1. TiV$_2$Mo$_3$B$_4$ [Amm2]: r2SCAN K$_0$ 285 GPa
2. Ba$_4$SeSI$_2$ [P2/m]: r2SCAN+rVV10 K$_0$ 34 GPa
3. KLiTmF$_5$ [P2$_1$/c]: r2SCAN K$_0$ 61 GPa
4. orthorhombic gold chromium tin sulfide AuCrSnS3 [Cmcm]: r2SCAN K$_0$ 63 GPa
5. Pd$_5$Ge$_2$ [C2/c]: r2SCAN K$_0$ 144 GPa
6. Sc$_2$GeTe [R$\bar{3}$m]: r2SCAN K$_0$ 72 GPa
7. AgSbH$_2$Cl$_8$ [C2/m]: r2SCAN+rVV10 K$_0$ 13 GPa
8. PdCrTe$_4$ [C2/m]: r2SCAN+rVV10 K$_0$ 44 GPa